Compound, Space group, lab value, Method, Result
Th2CO2, P-3m1, -, r2SCAN, density ρ 10.11 g/cm3; energy of cohesion 7.68 eV atom⁻¹
Ca2P2S6, P2_1/c, -, r2SCAN, density ρ 2.50 g/cm3; energy of cohesion 4.11 eV atom⁻¹
AlRhGd, Pnma, -, r2SCAN, density ρ 8.22 g/cm3; E_hull (compound itself excluded from the hull) -41 meV per atom; energy of cohesion 5.26 eV atom⁻¹; density of states at the Fermi level 0.60 per eV per atom
Re2CeSiC, Cmcm, -, r2SCAN, density ρ 11.49 g/cm3; E_hull (compound itself excluded from the hull) -50 meV per atom; energy of cohesion 6.78 eV atom⁻¹; density of states at the Fermi level 0.61 per eV per atom
AlLiSiO4, I-4, "AlLiSiO4 (low eucryptite, trigonal): density 2.67 g/cm³ (293 K)", r2SCAN, density ρ 2.62 g/cm3; E_hull (compound itself excluded from the hull) 71 meV per atom; energy of cohesion 6.00 eV atom⁻¹
In4NbS2, P3m1, -, r2SCAN, density ρ 6.25 g/cm3; energy of cohesion 3.72 eV atom⁻¹; density of states at the Fermi level 0.445 per eV per atom
ordered VSe0.25S0.75, P-6m2, -, r2SCAN, density ρ 4.79 g/cm3; E_hull (compound itself excluded from the hull) 14 meV per atom; energy of cohesion 5.00 eV atom⁻¹
PdOsTi2, Pm-3m, -, PBE, density ρ 10.61 g/cm3; E_hull (compound itself excluded from the hull) 51 meV per atom; energy of cohesion 6.24 eV atom⁻¹; density of states at the Fermi level 1.02 per eV per atom